The reaction Si-O + HBr → Si-Br + H-O of one molecule with one Si-O bond in amorphous SiOₓ with x = 1.75 (modelled as Si40O70) (at one 1.63 Å bond picked as typical, with the attacked Si bonded to 4 O, and the leaving O to 2 Si at an angle of 137° to the bond) was studied in PBE0-D3(BJ) on r2SCAN+rVV10 geometries (remark: not checked against measurements; the glass is a bond-switching model), where its pre-reactive complex energy relative to the separated reactants (free molecule and empty glass) equals -0.16 eV.
Within HSE06 (partly with r2SCAN force constants) + T-matrix and Boltzmann transport, Br$_{\mathrm{O}}$ in zinc monoxide (q = +1, defect density 1×10²⁰ cm⁻³, without phonon-carrier scattering, orientational average) (remark: the same calculation in r2SCAN missed its lab check on dopants that give free carriers) is found to have a κ$_{L}$ (300 K, defect mass perturbation only) of 46.3 W/mK.
Within harmonic transition-state theory on optB88-vdW//rev-vdW-DF2, the reaction Ni(Me-amd)2* → Ni(Me-amd)* + Me-amd* on Ni/Si-terminated NiSi(111) precovered with 7.8 Ni per nm² (1.54 nm² cell, Me-amd: N,N'-dimethylacetamidinate) (remark: the same calculation in rev-vdW-DF2 missed its lab check on clean surfaces' barriers; the saddle has no imaginary mode on a rigid slab; may be too fast, as any rise to the separated fragments isn't counted) is found to have a log₁₀ of the surface reaction probability per collision from the gas phase at 300 °C of 0.0.
A Ga atom (neighbours O at 1.89, 1.95, 1.95, 1.99 and 2.02 Å; nearest metal Ga at 2.92 Å; 1.82 Å from the defect) at an O vacancy (charge +2; the missing O was bonded to 3 Ga; nearest metals Ga at 1.8 Å, Ga at 1.9 Å, Ga at 2.6 Å, Ga at 3.2 Å and Ga at 3.3 Å) in a-Ga-Zn-O (cation ratio Ga:Zn = 5:1) was studied in LAK on r2SCAN geometries (remark: such values missed their lab check; a learned potential made the glass; includes a lasting rearrangement of the glass), where its ⁷¹Ga quadrupole coupling constant (C_Q) equals 29.5 MHz and its η (EFG) equals 0.58.
Within DD-PBE0 on HSE06 geometries, the (Y$_{\mathrm{Hf}}$–Ti$_{\mathrm{Hf}}$) defect complex in zircon-type hafnium(IV) silicate (defect charge 0, electron spin 1/2, point symmetry ~C1) is found to have a total spin population on the Hf atoms of 0.00 electrons, a total spin population on the O atoms of 1.03 electrons, a total spin population on the Si atoms of -0.01 electrons, a total spin population on the Ti atoms of -0.02 electrons and a total spin population on the Y atoms of 0.00 electrons.
Within a mean-field microkinetic model on optB88-vdW//rev-vdW-DF2 (worse than guessing on published processes), thermal atomic layer deposition of W on W(110) with sequential W((CH$_{3}$)$_{3}$CN)2(N(CH$_{3}$)$_{2}$)2, HI and H$_{2}$ pulses (doses: 10 Pa for 2 s then 100 Pa for 10 s then 100 Pa for 10 s, with 5 s purges) (remark: this model missed its lab check; the model has no sink for the precursor's carbon, so any that stays limits growth; no growth of W, with solid C favoured; that may be false, as this functional puts deposition too far uphill) is found to have a net growth per cycle (GPC) of W at 100 °C of 0.00 atoms/nm².
Within RPBE on r2SCAN+rVV10 geometries, one strontium atom on an unsupported 1H-MoSe$_{2}$ monolayer with two neighbouring columns of selenium removed (remark: not checked against measurements; leaving the opening costs more) is found to have a cross-layer diffusion barrier starting at the landing site of 1.19 eV.
Within HSE06 on r2SCAN geometries, a Ga atom (bonded to 4 O; 3.69 Å from the defect) at interstitial H (charge -1; as H on metal; nearest metals In at 1.7 Å, In at 2.1 Å, In at 2.9 Å, Ga at 3.0 Å and In at 3.6 Å) in amorphous In-Ga oxide (In:Ga = 3:1) (remark: such values missed their lab check; a learned potential made the glass; usually not the lowest form at this charge; includes a lasting rearrangement of the glass) is found to have a ⁷¹Ga quadrupole coupling constant (C_Q) of -21.9 MHz.
An O atom (bonded to 2 In and 2 Zn; 3.14 Å from the defect) at an O vacancy (charge 0; the missing O was bonded to 4 Zn; nearest metals Zn at 1.6 Å, Zn at 1.8 Å, Zn at 1.9 Å, Zn at 2.1 Å and Zn at 3.5 Å) in a-In-Zn-O (cation ratio In:Zn = 1:3) was studied in DFT-r2SCAN (remark: such values missed their lab check; a learned potential made the glass), where its ¹⁷O quadrupolar coupling constant C_Q equals 2.82 MHz and its η (EFG) equals 0.69.
Within r2SCAN+rVV10, the reaction P=O + HCl → P(Cl)-OH of one molecule with one P=O bond in phosphorus-doped oxide (PSG) with 1 P per 8 Si (Si$_{32}$P$_{4}$O$_{74}$ cell) (search over bonds of this kind, lowest result) (remark: this method missed its lab check on reaction energies; the glass is a bond-switching model) is found to have an energy of reaction from the separated gas molecule and glass, negative when energetically favored of 0.63 eV.
Within PBEsol ΔSCF on r2SCAN+rVV10 geometries, a surface Ge atom (bonded to Si and 2 Ge, and to Hf of the adsorbate; 0.2 Å below the adsorbate-free surface's top heavy atom) beside intact adsorbed HfCp(NMe2)3 on buckled-dimer Si$_{0.5}$Ge$_{0.5}$(100)p(2×2) surface without adsorbates (coverage 0.82 × 10¹⁴ cm⁻²) (remark: its lab check passed, but had no case like this; one random arrangement of the alloy; partly dissociated, with a bond stretched by over 18%; a 3p hole stands in for the 3d one; at best metastable, as a reacted form is lower) is found to have a BE(Ge 3d5/2) relative to E$_{vac}$ of the surface prior to adsorption (single-line experimental calibration) of 33.56 eV and a ΔBE(Ge 3d5/2) vs. the substrate peak of -0.36 eV.
the reaction Ru(Me-amd)2(CO)2(g) + Al(CH3CH(CH2)CH3)3(g) → RuAl(s) + 3 CH3C(CH2)CH3(g) + 4/3 CH3CCH(g) + 4 HCN(g) + 2 CO(g) + 35/6 H2(g) (Me-amd: N,N'-dimethylacetamidinate) was studied in r2SCAN+rVV10//rev-vdW-DF2 (remark: this method missed its lab check, putting depositions too far uphill), where its electronic energy of reaction equals 13.58 eV, its reaction free energy ΔG(T = 200 °C, p$_{i}$ = 1 bar for each gas) equals 1.95 eV, its reaction free energy ΔG(T = 300 °C, p$_{i}$ = 1 bar for each gas) equals -0.08 eV and its reaction free energy ΔG(T = 400 °C, p$_{i}$ = 1 bar for each gas) equals -2.11 eV.
Within transition-state theory on RPBE with PBEsol's prefactor, an Al self-adatom on Al(111) with 25 at.% Cr in the outermost layer (remark: not checked against measurements; the added element's arrangement is assumed; the prefactor is assumed, and may be tenfold off) is found to have an exchange frequency per pathway with a surface atom at 25 °C of 1e+06 s⁻¹, an exchange frequency per pathway with a surface atom at 100 °C of 1.6e+07 s⁻¹, an exchange frequency per pathway with a surface atom at 250 °C of 3.6e+08 s⁻¹ and an exchange frequency per pathway with a surface atom at 400 °C of 2.1e+09 s⁻¹.
Within RPBE//rev-vdW-DF2, SiH$_{3}$CH$_{3}$(ads) → CH$_{3}$(ads) + SiH$_{3}$(ads) on Mo/Si-terminated t-MoSi$_{2}$(110) (remark: not checked against measurements) is found to have a reaction energy at infinite separation of the adsorbed species of 0.59 eV.
the aqueous-phase oxidation of Ge(OH)$_{3}$-SiH$_{3}$ (a model cluster for SiGe) with H$_{2}$SO$_{5}$ at the Ge-Si bond (extra explicit H2O: 3, etchant: 1 M and preassociated, oxidation: multistep) was studied in ωB97M-V/C-PCM//B3LYP-D4 (remark: this method missed its lab check; the change with temperature is unreliable; ωB97M-V's barriers for Ge and SiGe are far above those from measured etch rates), where its log10(k$_{Eyring}$/s⁻¹) per bond at 80 °C with 1 mol/L pre-associated etchant equals 0.1 and its log10(k$_{Eyring}$/s⁻¹) per bond at 130 °C with 1 mol/L pre-associated etchant equals 0.4.
Within RPBE//r2SCAN+rVV10, the reaction O-AlMe(OiPr)* + H2 → O-AlH(OiPr)* + CH4 (co-reactant's ligand exchange; following O-H* + AlMe2(OiPr) → O-AlMe(OiPr)* + CH4; the grafted Al is bonded to one O and one OH of the surface) on (101) surface of α-cristobalite SiO$_{2}$ with 4.9 Q³ silanols per nm² (simulation box cross-sectional area: 1.63 nm2) (remark: r2SCAN+rVV10 missed its lab check on barriers) is found to have a ΔE‡ relative to the adsorbed reactants of 2.01 eV, a transition-state energy relative to the separated reactants of 2.06 eV, a reverse activation barrier E$_{a}$,r with respect to the adsorbed products of 2.26 eV and an overall barrier height including desorption, max(E$_{j}$ − E$_{i}$) over all states i and later states j of 2.06 eV.
Li on Zn's site next to Li on Zn's site in InGaZnO4 (P2/m) (with its cations ordered, net spin 1 μB at charge +1 and 0 μB at charge 0) was studied in DD-r2SCAN, where its trap level E$_{t}$ − E$_{v}$ (0/+1) equals 1.09 eV and its donor ionization energy (0/+1) equals 2.99 eV.
HI adsorbed on (0001)-oriented Ru precovered with ethylbenzene at 1.3 × 10¹⁴ molecules/cm² (1.59 nm² cell, PhEt: ethylbenzene) was studied in rev-vdW-DF2, where its adsorbate net charge from Bader charge analysis equals -0.05 e, its change in surface work function after adsorption equals -0.09 eV and its highest harmonic wavenumber of the adsorbate equals 1251 cm⁻¹.
An O atom (bonded to 2 In and 2 Zn; 2.86 Å from the defect) at interstitial H (charge -1; as a hydroxyl; nearest metals Zn at 2.4 Å, Zn at 2.5 Å, Zn at 2.8 Å, Zn at 2.8 Å and Zn at 2.8 Å) in a-In-Zn-O (cation ratio In:Zn = 1:1) was studied in HSE06 on r2SCAN geometries (remark: such values missed their lab check; a learned potential made the glass; it may ionize in a larger cell; metals trap two of the electrons, and in HSE06 such forms are almost never as stable as charge +1), where its ¹⁷O quadrupolar coupling constant C_Q equals -1.26 MHz.
Within DFT (LDA), polar orthorhombic (Pca21) Hf0.5Zr0.5O2 with Mg on 6.25% of the cation sites and Ta on 12.5% of the cation sites (stress-free, one quasi-random Hf13Zr13Ta4Mg2O64 cell, uniform polarization reversal with the polar and spacer layers swapping roles) (remark: not checked against measurements) is found to have an energy difference between the reversed and initial states at fixed dopant positions of 0.7 meV per formula unit and a P$_{s}$ = ΔP/2 along the c axis of 55.8 μC/cm2.
Within PBEsol ΔSCF on r2SCAN geometries, the (Na$_{\mathrm{Ca}}$–La$_{\mathrm{Ca}}$) defect complex in cubic calcium difluoride (#225) (charge 0, atom: F with 1 La at 2.34 Å, 2 Ca at 2.35 Å and 1 Na at 2.51 Å, 2.3 Å from the defect) (remark: such values missed their lab check, which had only other elements) is found to have an E$_{B}$(F 1s) − E$_{B}$(F 1s, perfect crystal) of 0.18 eV.
Pd on N's site in Ti2N (P42/mnm) was studied in RPBE on r2SCAN geometries (remark: not checked against measurements), where its E$_{sol}$(Pd) vs. bulk Pd and N$_{2}$ equals 6.43 eV.
Within PBE0-D3(BJ)//ωB97X-D3(BJ), the gas-phase reaction MoCp2 + C6H5OH → MoH(OC6H5)Cp2 (second reactant: a molecular model of a phenolic hydroxyl; surface modeled: an oxidised carbon mask, or a resist) (remark: not checked against measurements) is found to have a reaction enthalpy ΔH$_{r}$ (298 K) of -103.2 kJ/mol.
An O atom (bonded to 1 In, 1 Ga and 2 Zn; 2.71 Å from the defect) at interstitial H (charge -1; as H on metal; nearest metals Ga at 1.6 Å, Ga at 2.0 Å, Ga at 2.9 Å, In at 3.0 Å and Zn at 3.3 Å) in amorphous 1:3:6 indium-gallium-zinc oxide was studied in HSE06 on r2SCAN geometries (remark: such values missed their lab check; a learned potential made the glass; usually not the lowest form at this charge), where its ¹⁷O quadrupolar coupling constant C_Q equals 2.88 MHz.